Computed values

Formula; Case; Theory; Remark; Density of states N(E) averaged over approximately EF ± 0.2 eV [states/eV per atom]
tricopper silicide (Cu3Si); (0001)-oriented film, about 8 Å thick, with silver in place of the outermost copper; r2SCAN meta-GGA; doubtful; 0.387